First-principles data

* MnCoIn2 (P4/mmm, tetragonal): revPBE computed electronic band gap 0.0 eV
* LiO4I (I4_1/a, tetragonal), two-dimensional (2D) nanosheet, 1 monolayer: PBEsol+D3(BJ) computed electronic band gap 2.7 eV